Calculated properties

compound & symmetry & case & functional & remark & volume per atom [Å³ per atom] \\
\hline
UNiSb2 & P4/nmm & - & DFT (LDA) & not the ground state & 20.1 \\
La4Ni3PtO10 & P-1 & -2% biaxial strain in the (001) plane & DFT-PBEsol & doubtful & 12.3 \\